Rb3SeS2 (P-62m) / r²SCAN+rVV10 / atomic volume 35.3 Å³/atom
Ca2AgCoN2 (calcium silver cobalt nitride) (Pmmm, no. 47) / r2SCAN / E_form -0.56 eV atom⁻¹
Hf6Co16Si7 (hafnium cobalt silicide) (Fm-3m, no. 225) / r2SCAN / atomic volume 12.4 Å³/atom
Zr2La2O5S2 (I4/mmm, no. 139) / r²SCAN with independent particles and HSE06's gap, at long wavelengths / long-wavelength birefringence in the independent-particle approximation 0.009 / static refractive index in the independent-particle approximation 2.20
(112) cristobalite-like germanium(IV) selenide surface (I-42d, no. 122) / r²SCAN+rVV10 / surface formation energy 0.50 J/m^2
Na4Sn2Bi5 (P2/m), (100) surface / r²SCAN+rVV10 / surface formation energy 0.38 J/m^2
GdNiAl intermetallic (P-62m, no. 189) / r²SCAN, with independent particles / film extinction coefficient at 365 nm 2.70 / n (film, λ = 365 nm) 2.22
Ba3BiN (P63/mmc), (10-11) surface / r²SCAN+rVV10 (remark: may be polar) / surface formation energy 0.64 J/m^2
Ta3B4 (tantalum boride) (Immm, no. 71) / r2SCAN / rms group velocity of electrons at the Fermi energy 7.63 10⁵ m/s / plasma frequency ωp along a 6.59 eV / ωp (E ∥ b) 5.79 eV / plasma frequency ωp along c 5.51 eV
CaW2Al4 intermetallic (I4/mmm, no. 139), (321) face / r2SCAN / work function Φ 3.81 eV
HfNiP (hafnium nickel phosphide) (Pnma, no. 62) / r2SCAN / ρ 10.86 g cm⁻³ / energy relative to competing phases 47 meV/atom / cohesive energy (E_coh) 5.94 eV atom⁻¹ / DOS at EF 0.44 per eV per atom
SrLi2SiS4 (I-42m, no. 121) / r²SCAN+rVV10 / shear modulus 27.9 GPa / Young modulus 70.3 GPa
Ti2Re intermetallic (P-3m1, no. 164), (0001) face / r2SCAN / surface formation energy 2.37 J/m^2
LaVN3 (lanthanum vanadium nitride) (P21/c, no. 14), temperature: 300 / r2SCAN / lattice thermal conductivity κL in the c direction at 300 K from the phonon BTE with the r2SCAN functional 4.98 W/m-K
SmIO5 (C2/c), (111) surface / r²SCAN+rVV10 / surface formation energy 1.17 J/m^2
In3Ga5O12 (Ia-3d) / r2SCAN / electron density-of-states effective mass 0.22 m₀ / hole DOS mass 23.17 m₀ / closest approach in energy of the next band to the lowest conduction band in the vicinity of the CBM 2.51 eV / lightest principal electron mass 0.23 m₀ / m*e along the heaviest axis 0.23 m₀ / abs(Ec↑ − Ec↓) 0.00 eV
ZnBe2Te3 (zinc beryllium telluride) (Imm2, no. 44), temperature: 300 / r2SCAN / lattice thermal conductivity κL in the c direction at 300 K from the phonon BTE with the r2SCAN functional 19.61 W/m-K
Ra2DyNbO6 (radium dysprosium niobium oxide) (Fm-3m, no. 225) / r2SCAN / E_form -3.35 eV atom⁻¹
InTi3N2 (indium titanium nitride) (P63/mmc, no. 194) / r2SCAN / ρ 6.26 g cm⁻³ / energy relative to competing phases 19 meV/atom / cohesive energy (E_coh) 5.78 eV atom⁻¹ / DOS at EF 0.54 per eV per atom
NiZnAl4 intermetallic (P4/mcc, no. 124) / r2SCAN / ρ 4.36 g cm⁻³ / energy relative to competing phases 49 meV/atom / cohesive energy (E_coh) 3.64 eV atom⁻¹ / DOS at EF 0.33 per eV per atom
Sr2Cu3O5 (strontium copper oxide) (Cmmm, no. 65), start: r²SCAN / spin-polarised G0W0@r²SCAN / energy of the lowest unoccupied d state above the CBM (G0W0 from r2SCAN) 0.00 eV
Mg2ZrIn3 (P4/mmm) / r2SCAN / E_form -0.20 eV atom⁻¹
SrCaCu2O4 (strontium calcium copper oxide) (P4/mmm, no. 123) / Boltzmann equation in r²SCAN+U (remark: without scattering by spins) / ratio of maximum to minimum directional lattice thermal conductivity at 300 K from the Boltzmann transport equation with r2SCAN+U 2.21 / lattice thermal conductivity along the least conductive direction at 300 K (BTE, r2SCAN+U) 4.64 W/m-K / directionally averaged κL at 300 K (BTE, r2SCAN+U) 8.38 W/m-K / κl,avg at T = 300 K and grain size d = 50 nm from r²SCAN+U 5.7 W/m-K
Al2SnTe (aluminum tin telluride) (I-42d, no. 122) / AMSET without the carriers' screening of phonons (r²SCAN's bands fitted to HSE06's, with spin-orbit coupling) / AMSET-calculated hole mobility μh at 900 K 43 cm²/(V s) / (S²σ)_max for hole doping (AMSET, T = 900 K) 44.3 μW/(cm K²) / Seebeck coefficient calculated with AMSET at 900 K and a hole concentration of 10¹⁹ cm⁻³ 466 uV/K / p-type zT_max at 900 K for an assumed κ_lat 1.76 / AMSET-calculated p-type mobility at 900 K along the axis with the second-highest mobility 42 cm²/(V s) / 1/τ_POP (holes, pure crystal, 900 K) 54.1 per ps
θ-aluminium oxide, temperature: 300 / HSE06 / highest principal lattice thermal conductivity at 300 K from the Peierls–Boltzmann equation with the HSE06 hybrid functional 48.76 W/m-K / direction-averaged LTC in the isotopically pure limit at 300 K (phonon BTE at the HSE06 level) 36.97 W/m-K / relative contribution of four-phonon processes to the scattering of heat-carrying modes at 300 K, from the Boltzmann transport equation with HSE06 3.4 % / phonon MFP at 50% of cumulative κL at 300 K from the HSE06 Boltzmann transport equation 51.4 nm / lattice thermal conductivity κa at 300 K (Boltzmann transport, HSE06 hybrid functional) 27.51 W/m-K / κph,b (300 K, HSE06 BTE) 48.76 W/m-K; vs lab value: Al2O3 (corundum, R-3c): thermal conductivity = 0.3 W/(cm K) (in the basal plane, 298 K)
BaZnSbF (P4/nmm), (102) surface / r2SCAN / surface formation energy 0.40 J/m^2
Zr3SnO8 (P-43m) / r2SCAN / static k value 35.3
Co21Sn2B6 (Fm-3m) / r²SCAN+DMFT at 600 K with a fixed double counting / daylight transmittance of a 10 nm film of the metal from dynamical mean-field theory 27 % / band gap in the paramagnetic state (DMFT optics) 0.0 eV / ∫σ_DMFT(ω)dω/∫σ_band(ω)dω for ħω below 0.5 eV 92 % / DMFT absorption coefficient at 5000 nm 32.4 per μm / reflectance at a wavelength of 5000 nm from dynamical mean-field theory 86 % / DMFT solar absorptance of a flat surface 37.8 %
Al2Sn4O12 (P-1, no. 2) / r²SCAN+rVV10 / E_form -1.90 eV atom⁻¹
hafnium tungstate (HfW2O8) (P-3m1, no. 164) / HSE06 / E_form -2.53 eV atom⁻¹
tantalum orthoborate (TaBO4) (I41/amd, no. 141) / r²SCAN+rVV10 / E_form -2.99 eV atom⁻¹
MnCoGe (P63mc), temperature: 600 / Boltzmann equation in PET-OMat, on a structure that the potential relaxed and DFT didn't (remark: without scattering by electrons or spins; metallic, and in good metals electrons carry most of the heat; the lattice part leaves out scattering by electrons, so may be too high) / average phonon thermal conductivity at 600 K from Boltzmann transport with an ML potential 2.61 W/m-K / lattice thermal conductivity along the most conductive direction at 600 K from the Boltzmann transport equation with a machine-learned potential 2.74 W/m-K / lattice contribution to the thermal conductivity at 600 K, minimized over direction (Boltzmann equation, ML interatomic potential) 2.35 W/m-K / ratio of κL along the most conductive direction to that along the least conductive at 600 K (Boltzmann transport, ML interatomic potential) 1.17 / isotopically pure mean κL at 600 K (MLIP, BTE) 2.63 W/m-K / lattice thermal conductivity along the a axis at 600 K from the Boltzmann transport equation with a machine learning interatomic potential 2.74 W/m-K